First-principles data

Q: What does r2SCAN+rVV10 give for the band of the bend of OH bonded to Si (the higher in wavenumber of 2 such; one mode per cell) at the reacting site after the step O-H* + SiMe3(OMe) → O-SiMe2(OMe)* + CH4 on amorphous SiO2 with 4.1 OH per nm² (1.5 nm² cell) (remark: such values missed their lab check in r2SCAN+rVV10; one small patch, and a learned potential made the glass; the product may have lower forms)?
A: The ω_harm is 1218 1/cm.